{"compound": "ZrThO₄", "space_group": "C2/c", "system": "V_O defect", "method": "the study of a defect (r2SCAN, against HSE06's band edges)", "mid-gap formation energy of an O vacancy at the oxygen-poor limit [eV]": -0.63}
{"compound": "AlTaO4", "space_group": "C2/m", "system": "O vacancy", "method": "the study of a defect (r2SCAN, against HSE06's band edges)", "mid-gap formation energy of an O vacancy at the oxygen-poor limit [eV]": 0.52}